DFT results

TM run on Ag4S3O3 [P1, triclinic] (remark: doubtful: it includes the strain energy of another functional's geometry) finished: E_mix (ref. Ag2O3 and Ag2S3, both Fdd2) = 50.38 meV/atom